1. Ba₃ZrTi₂O₉ in P3̄m1: DFT-HSE06 formation energy per atom -3.29 eV atom⁻¹
2. MgB2GeO6 in R-3, +3% biaxial strain in the (11-20) plane: DFT-r2SCAN (remark: without LO-TO splitting) top zone-centre optical mode 1239 cm⁻¹
3. CdGa₂O₄ in P4̄2m: DFT (LDA) average electron effective mass 0.23 m_e
4. Ca2CoPtN in P4/mmm: DFT-PBEsol mean atomic volume 16.8 Å³ per atom
5. Hf4ZnN2S in P-6m2: DFT-PBEsol electrical resistivity at 300 K 41.8 uOhm cm
6. ordered Mg₀.₅Zn₀.₅O in P4/nmm, +3% [100] uniaxial strain: rigid-ion Morse (force field) mean atomic volume 9.4 Å³ per atom
7. Hf₂PtPd in Cmmm: MACE-MPA-0 (machine-learned potential) lowest ω_opt(Γ) (< 0 if imaginary) -60.24 cm⁻¹
8. ordered Sc₀.₅Al₀.₅N in Cmmm: DFT-r2SCAN lowest ω_opt(Γ) (< 0 if imaginary) 81.26 cm⁻¹